Simulation summary

| Crystal | Symmetry | Functional | Result | measured |
|---|---|---|---|---|
| Cu5Mn4F18 | C2 | r2SCAN | theoretical minimum direct energy gap 0.13 eV | - |
| ordered Ge0.5Si0.5P | R3m, #160 | HSE06 | theoretical minimum direct energy gap 2.67 eV | - |
| AsBr2ClCs6 | P21/c, #14 | HSE06 | theoretical minimum direct energy gap 0.75 eV | - |
| BaCuFTe | P4/nmm, #129 | HSE06 | theoretical minimum direct energy gap 2.00 eV; crystal density 6.20 g/cm3; energy relative to competing phases -25 meV atom⁻¹ | band gap 2.3 eV (P4/nmm, 298 K, bulk) |
| AlPO4 (aluminum phosphate) | P-1, #2 | HSE06 | theoretical minimum direct energy gap 7.55 eV | - |
| IMoS | C2/m, #12 | HSE06 | theoretical minimum direct energy gap 0.39 eV | - |
| Br2ClGa3S3 | P21, #4 | PBE | theoretical minimum direct energy gap 3.05 eV | - |
| OSSi | R-3, #148 | HSE06 | theoretical minimum direct energy gap 5.70 eV | - |
| Lu2AgTaO6 | R3 | r2SCANh | theoretical minimum direct energy gap 4.39 eV; crystal density 9.04 g/cm3; energy relative to competing phases 62 meV atom⁻¹ | - |
| delta-aluminum oxyhydroxide | Pmn21, #31 | r2SCAN | theoretical minimum direct energy gap 6.91 eV | - |
| ZrTe3I2O18 | P-3 | HSE06 | theoretical minimum direct energy gap 2.69 eV | - |
| CFN2Sc | P2/m, #10 | r2SCAN | theoretical minimum direct energy gap 3.13 eV | - |
| scheelite-type barium tungstate | - | r2SCAN+rVV10 | theoretical minimum direct energy gap 5.27 eV | - |
| K4O4TeW | Cm, #8 | HSE06 | theoretical minimum direct energy gap 3.04 eV | - |
| Tl2SiF6 | Fm-3m | HSE06 | theoretical minimum direct energy gap 6.12 eV | - |
| BrCuO2Sr2 | R-3m, #166 | PBE | theoretical minimum direct energy gap 2.60 eV | - |
| CrH2O4Sc | Cc, #9 | HSE06 | theoretical minimum direct energy gap 4.49 eV | - |
| yttrium palladium telluride Y2Pd3Te3 | Cc, #9 | HSE06 | theoretical minimum direct energy gap 1.28 eV | - |
| Fe2V2O5F3 | Pm | r2SCAN+U | theoretical minimum direct energy gap 0.67 eV | - |
| Cd2SeS | Pmc21 | HSE06 | theoretical minimum direct energy gap 1.79 eV; crystal density 5.12 g/cm3; energy relative to competing phases 4 meV atom⁻¹ | - |
| 10H-SiC | P3m1 | HSE06 | theoretical minimum direct energy gap 4.12 eV | SiC (cubic, F-43m): smallest direct gap 6.0 eV (300 K) |
| CsPbCl3 (cesium lead chloride) | P21/m, #11 | HSE06 | theoretical minimum direct energy gap 4.12 eV | - |
| ytterbium indium bromide Yb2InBr5 | I4/mcm, #140 | HSE06 | theoretical minimum direct energy gap 2.57 eV | - |
| cesium arsenide Cs3As7 | P21, #4 | HSE06 | theoretical minimum direct energy gap 2.12 eV | - |